First-principles data

BLYP run on CaNiSb2 (P4/nmm), neutral Sb-on-Ni antisite, 32-atom cell, from the pure elements (remark: doubtful: it includes the strain energy of another functional's geometry) finished: energy of formation = 2.5 eV